Calculated properties

Q: What does r2SCAN+rVV10//rev-vdW-DF2 give for the CH3CH2CH3* → CH3CHCH3* + H* step on the (101) face of Al/Cu-terminated θ-CuAl2 (remark: not checked against measurements)?
A: The reaction energy E_rxn, non-interacting separate adsorbates is -0.02 eV.

Q: What does a collision-limit estimate on ωB97M-V//PBE0-D3(BJ) give for the gas-phase reaction Pt(CO)3(PF3) → Pt(CO)2(PF3) + CO (remark: not checked against measurements)?
A: The upper limit of log10 k∞ (k∞ in s⁻¹) at 200 °C is 11.8 and the upper limit of log10 k∞ (k∞ in s⁻¹) at 300 °C is 13.0.

Q: What does PBEsol on r2SCAN+rVV10 geometries give for a vacancy of O at the 180° domain wall on (010) in polar orthorhombic (Pca21) HfO2 (with the tetragonal pattern kept and the polar layers in register, at -2% biaxial strain across the polar axis, charge +2, defect at (0.25, 0.75, 0.25) of the non-polar parent's cell, 3-fold O site, one defect per 52 Å² of wall) (remark: not checked against measurements; the two domains differ here, though by symmetry they shouldn't; the periodic cell distorts the wall's potential step; the wall slides freely from some places; the wall is held partway through a step, so it depends on the defects' spacing; uncorrected for its images' field, which can attract the wall)?
A: The domain-wall binding energy of the defect (positive = bound) is 0.727 eV.

Q: What does HSE06 hybrid DFT give for Ge on B's site in cubic BAs (space group F-43m) (net spin 0 μB at charge +1 and 1 μB at charge 0)?
A: The offset ΔQ of the potential energy curve minima for charge states +1 and 0 is 0.37 amu^½ Å and the maximum atomic displacement between charge states +1 and 0 is 0.02 Å.